Computed values

We ran MS-PBEl on CrGe in P213 (+1.5% biaxial strain in the (001) plane) and found that its average volume per atom is 14.0 Å^3/atom.